| crystal | symmetry | system | functional | remark | result |
|---|---|---|---|---|---|
| bare Si(001)-2×1 surface | - | reaction GeH3SiH3(g) → GeH3* + SiH3* (dissociative adsorption; the two halves go to opposite ends of two neighbouring dimers) at whichever two nearby dimer atoms give the lowest path (bare Si and bare Si), 2.36 nm² cell | rev-vdW-DF2//r2SCAN+rVV10 | not checked against measurements; other bonds change too | overall reaction energy, from the separated reactants to the product -3.08 eV |
| bare Ru(0001) | - | MoO2Cl2 adsorbed on a full inhibitor layer of acetylacetone (enol) (bound by Hacac → C5H7O2* + ½ H2; 2.5 per nm²), 1.57 nm² cell | transition-state theory on rev-vdW-DF2//r2SCAN+rVV10 | not checked against measurements; with estimated vibrations | Arrhenius activation energy for molecular desorption (400 °C) 0.64 eV; log10(k_des/s⁻¹) for molecular desorption at 250 °C 11.2; log10(k_des/s⁻¹) for molecular desorption at 400 °C 12.6 |
| single gas-phase pair of neutral Ba and Hg atoms | - | lowest electronic state found, relative to the separate atoms | scalar-relativistic Hartree-Fock | not checked against measurements | interaction energy at a separation of 2.6 Å 2.037 eV; interaction energy at a separation of 2.8 Å 1.246 eV; interaction energy at a separation of 3 Å 0.838 eV; interaction energy at a separation of 3.25 Å 0.619 eV; interaction energy at a separation of 3.5 Å 0.362 eV |
| gas-phase dissociative electron attachment e⁻ + SiF3(dmae) → SiF2(dmae) + F⁻ | - | dmae: 2-dimethylaminoethoxo | ωB97M-V//ωB97X-D3(BJ) | not checked against measurements | thermochemical threshold at 0 K 3.56 eV |
| Ru5 cluster adsorbed on clean TiC(100) | - | lowest form found, unreacted with the surface | r2SCAN+rVV10 | this method missed its lab check | Eb = [n E_adatom/slab − E_cluster/slab − (n − 1) E_slab]/n 0.90 eV; energy to remove one atom from the cluster as an isolated adatom 0.66 eV; ΔE per atom relative to bulk metal 1.47 eV; Eb/n relative to isolated gas-phase atoms (positive = bound) 5.20 eV |
| wurtzite gallium nitride | P63mc, #186 | Y incorporated on the Ga sublattice, neutral, 1e20 defects/cm³, 300 K, relaxation-time approximation | PBEsol (partly with r2SCAN force constants) + T-matrix and Boltzmann transport | the same calculation in r2SCAN missed its lab check; from a small supercell, whose images affect the defect strongly | frequency at which the cumulative κL reaches 50% of its total 2.5 THz; Λph at 50% cumulative κph 230 nm |
| SiN on MnP-type RhSi(011), Si-terminated, in the b < a < c axis setting | - | - | optB88-vdW//rev-vdW-DF2 | the same calculation in rev-vdW-DF2 missed its lab check | formation energy taking NH3(g), SiH4(g) and H2(g) as reference states 0.18 eV |
| single gas-phase pair of neutral Kr and I atoms | - | lowest electronic state found, the interaction energy over the bare nuclei's repulsion | scalar-relativistic r2SCAN | not checked against measurements | φ(r = 1.3 Å) 0.00389; φ(r = 1.4 Å) 0.00294; φ(r = 1.5 Å) 0.00222; φ(r = 1.6 Å) 0.00169; φ(r = 1.8 Å) 0.000991; φ(r = 2 Å) 0.000570 |
| O vacancy near the amorphous HfO2/amorphous In2O3 interface | - | 6.5 Å into the amorphous In2O3 from interface 2, total charge 0, reaction: the O vacancy + H2 → 2 H on its cations | r2SCAN+rVV10 | one path at one site in one model; not checked against measurements | initial-state energy relative to the isolated neutral site and gas-phase H2 0.89 eV; TS energy referenced to the separated reactants, neutral site and gas-phase H2 1.35 eV; final-state energy relative to the isolated neutral site and gas-phase H2 0.60 eV |
| gaseous Ru(PF3)3 | - | name: tris(trifluorophosphine)ruthenium | ωB97M-V//ωB97X-D3(BJ) | not checked against measurements; a ground state's spin is unsure | ionisation energy (vertical) 8.45 eV; adiabatic ionization energy (AIE) 7.24 eV; vertical first electron affinity 1.80 eV; adiabatic EA 2.54 eV |
| bare TiN(100) vs. amorphous SiO2 (4.1 OH nm⁻²) | - | initial uptake of HfCl4 after the inhibitor (dimethylamino)trimethylsilane (100 Pa; a layer with a one-molecule gap in each cell wherever it stays), precursor at 10 Pa | transition-state theory on r2SCAN+rVV10 (no better than guessing on published processes) | this method missed its lab check on sticking probabilities; first steps on ideal surfaces, not a film's selectivity; one patch of a glass that a learned potential made; the slab has a lower form; this approach missed its lab check on selectivity; uptake on SiO2 may be too high; uptake on TiN(100) may be too high | decades of uptake selectivity, TiN(100) over SiO2, at 150 °C 1.5; decades of uptake selectivity, TiN(100) over SiO2, at 250 °C 2.0 |
| Ni(111) with adsorbed B2H6 and no other surface species or termination layer | - | coverage 1.20 per nm², intact | vdW-DF2 | the same calculation in r2SCAN+rVV10 missed its lab check; at best metastable, as a reacted form is lower in r2SCAN+rVV10 | ΔE_ads (negative means binding) -0.22 eV |
| clean Al(111) | - | C atom (bonded to 2 H, C and S) of intact adsorbed EtSH, coverage 0.91 per nm² | r2SCAN ΔSCF on r2SCAN+rVV10 geometries | its lab check passed, but had no case like this | EB(C 1s) (EF = 0, calibrated to one experimental line) 285.90 eV |
| monoclinic hafnium oxide | P21/c, #14 | Co interstitial defect, in its lowest form at each charge | DD-r2SCAN | the supercell may bias an open shell's anisotropy; not checked against measurements | lowest principal value of the force dipole tensor at defect charge q = +2, Fermi level at the top of the valence band (positive when it dilates the crystal) -0.1 eV; middle principal elastic dipole moment at charge +2, Fermi level at VBM (sign convention: positive expands the crystal) 7.5 eV; highest principal component of the elastic dipole tensor, P_max (charge state +2, Fermi level at the valence band maximum, positive for expansion of the host) 13.1 eV |
| aqueous conversion of [Ru(OH)3(H2O)3]⁺ (octahedral, triplet) to [Ru(OH)3(H2O)2]⁺ (trigonal bipyramidal, singlet) | - | balanced by liquid water | LC-ωPBE-D3(BJ)/SMD//B3LYP-D4 with no outer waters | not checked against measurements | ΔG⦵ at 25 °C -4.1 kJ mol⁻¹ |
| 0.50 ML O/W(110) in the (2×1) phase (3-fold hollow sites) | - | reaction H2 → H* + H* (with one H going to the surface's O), 1.13 nm² cell | optB88-vdW//r2SCAN+rVV10 | r2SCAN+rVV10 missed its lab check on barriers; a lower path may exist | activation energy Ea referenced to the adsorbed state 1.09 eV; energy of the transition state with respect to the separated reactants 1.01 eV |
| monolayer WSe2 sandwiched between two MoSe2 monolayers with the bottom-to-top stacking sequence AbA CaC AcA | - | sites lettered from the bottom, anions in capitals, strained to a common lattice | DFT (LDA) | not checked against measurements | interlayer gap d between layers 1 and 2 from the bottom, measured between facing atomic planes 3.062 Å; interlayer gap d between layers 2 and 3 from the bottom, measured between facing atomic planes 3.058 Å |
| (101) surface of α-cristobalite SiO2 with a single-silanol density of 4.9 nm⁻² | - | etch step (*O)TiF3 + HF(g) → *OH + TiF4(g) (HF breaking the last Ti-O back bond; once the site has reacted with 2 HF; Ti in place of the reacting Si atom; the site also has a dative bond to *OH), 1.63 nm² cell | transition-state theory on rev-vdW-DF2//r2SCAN+rVV10 | r2SCAN+rVV10 missed its lab check on barriers; a higher saddle may lie on the way; the products lie above the transition state | log10 of the reaction rate per free site in s⁻¹ from the gas phase at 1 Torr and 25 °C -4.5; log10 of the reaction rate per free site in s⁻¹ from the gas phase at 1 Torr and 250 °C -1.8; log10 of the reaction rate per free site in s⁻¹ from the gas phase at 1 Torr and 600 °C -0.3; log₁₀ of the surface reaction rate constant k (s⁻¹) from the adsorbed state at 25 °C -2.1; log₁₀ of the surface reaction rate constant k (s⁻¹) from the adsorbed state at 250 °C 3.9; log₁₀ of the surface reaction rate constant k (s⁻¹) from the adsorbed state at 600 °C 7.0 |
| gaseous Os(OH) | - | name: hydroxoosmium | ωB97M-V without VV10//ωB97X-D3(BJ) | not checked against measurements | isotropic static electronic polarizability 8.61 Å^3 |
| isolated Ru adatom on Mo(110) under 1.5% biaxial compressive strain | - | - | DFT-PBEsol | not checked against measurements | lowest-barrier direction's hop activation energy 0.765 eV |
| pseudomorphic Pd/V(110) | - | 2 monolayers | r2SCAN+rVV10 | the slab's magnetism may be an artefact | electron work function 5.50 eV; nearest-neighbour distance between first-layer atoms and substrate V atoms 2.58 Å; Bader partial charge per atom in the first layer -0.36 e; absolute value of the Hirshfeld-projected spin moment per atom, top layer 0.00 μ_B; top-layer εd relative to EF -1.88 eV |
| low-density amorphous InGaZnO4 (5.24 g/cm³) | - | O atom (of a hydroxyl; neighbours Zn at 1.97 Å (which has 5 O), In at 2.14 Å (6 O); H at 0.978 Å; 0.98 Å from the defect) at interstitial H (charge -1; as a hydroxyl; nearest metals Zn at 2.5 Å, In at 2.7 Å, In at 2.9 Å, Zn at 3.0 Å and In at 3.4 Å) | DFT-r2SCAN | not checked against measurements; a learned potential made the glass; the structure isn't a minimum in HSE06; it may ionize in a larger cell; metals trap two of the electrons, and in HSE06 such forms are almost never as stable as charge +1; without the cell's charged background, about 0.2 eV higher per unit of positive charge; with the core hole its sign may differ | initial-state O 1s core-level shift (CLS) from the mean O binding energy in the defect-free film -0.48 eV; initial-state contribution to the O 1s binding energy shift, referenced to the same atom with no defect present -0.21 eV |
| oxygen vacancy in amorphous In–Ga–Zn–O (In:Ga:Zn = 2:1:1) | - | mean over 6 sites with 3 In + 1 Zn around the O site | DFT-HSE06 | a learned potential made the glass; not checked against measurements; the RPA puts such levels lower in energy; some of its traps are shallow in r2SCAN, and may ionise in a larger cell | depth of the +2/0 charge-transition level below the conduction-band minimum, same site for both charge states 0.03 eV |
| amorphous mixed oxide of indium, gallium and zinc in the atomic proportions 4:1:1 | - | O atom (bonded to 3 In and 1 Zn; 2.81 Å from the defect) at an O vacancy holding one H (charge -1; as H on metal; the missing O was bonded to 3 In and 1 Zn; nearest metals Zn at 1.6 Å, In at 2.1 Å, In at 2.2 Å, In at 3.6 Å and In at 3.7 Å) | LAK on r2SCAN geometries | such values missed their lab check; a learned potential made the glass; it may ionize in a larger cell; metals trap two of the electrons, and in HSE06 such forms are almost never as stable as charge +1; includes a lasting rearrangement of the glass | ¹⁷O quadrupolar coupling constant C_Q 4.07 MHz |
| cubic titanium nitride | Fm-3m, #225 | random substitution of nitrogen by oxygen, 12.0 per 100 lattice sites, or 24% of the N sites | DFT-PBEsol | - | ρ_calc 5.50 g/cm^3; relative volume difference from the pristine crystal with the same number of sites (uncertain by 0.5 percentage points or more) 0.9 % |
| tetragonal germanium dioxide | - | vacant Ge site, charge -2, spin 1, about Ci symmetry, nucleus: O with 3 Ge at 1.88 to 1.93 Å, 2.48 Å from the atom with the most spin, mean of 2 alike | DFT-HSE06 | - | p-orbital spin population in the atom's PAW sphere 0.060 electrons |
| the reaction CH3CCH* → CH3C* + CH* on Al/Rh-terminated RhAl(110) | - | - | optB88-vdW//rev-vdW-DF2 | not checked against measurements | reaction energy with each species adsorbed separately 1.41 eV |
| YAG (Y3Al5O12) | Ia-3d | Ga on Y's site | DFT-HSE06 | - | lowest thermodynamically stable charge state -2 e |
| CH3CH2CH3 adsorbed on Si-terminated tetragonal WSi2(112) | - | - | detailed balance with unit sticking on r2SCAN+rVV10//rev-vdW-DF2 | the same calculation in rev-vdW-DF2 missed its lab check on binding energies | common logarithm of the desorption rate coefficient k_des in s⁻¹ at 200 °C 12.0; common logarithm of the desorption rate coefficient k_des in s⁻¹ at 300 °C 12.4; common logarithm of the desorption rate coefficient k_des in s⁻¹ at 400 °C 12.6 |
| the asymmetric 90.0° tilt grain boundary about [110], (-1 1 0)/(0 0 -1) in CsCl-type RuAl | - | - | LAK + Landauer transport | the same calculation in r2SCAN missed its lab check on pure metals' clean boundaries; without spin, though a magnetic state lies lower | Sharvin-corrected specific resistance 2.00 fΩ m²; average electron reflection coefficient, incident from the (-1 1 0) grain 73.3 %; average electron reflection coefficient, incident from the (0 0 -1) grain 71.2 %; ballistic Landauer conductance per unit area 0.3606 ×10¹⁵ S/m² |
| rutile tin dioxide | - | Al incorporated on the Sn sublattice, in its lowest form at each charge | DFT-r2SCAN | not checked against measurements | lowest principal value of the force dipole tensor at defect charge q = -1, Fermi level at the top of the valence band (positive when it dilates the crystal) -13.8 eV; middle principal elastic dipole moment at charge -1, Fermi level at VBM (sign convention: positive expands the crystal) -9.7 eV; highest principal component of the elastic dipole tensor, P_max (charge state -1, Fermi level at the valence band maximum, positive for expansion of the host) -7.7 eV |
| cubic scandium oxide | Ia-3, #206 | Mg incorporated on the Sc sublattice, on the 24d site with 6 O neighbours at a mean 2.12 Å | DFT-r2SCAN | - | no. of unpaired electrons for defect charge +1 0.0; no. of unpaired electrons for defect charge 0 1; no. of unpaired electrons for defect charge -1 0.0 |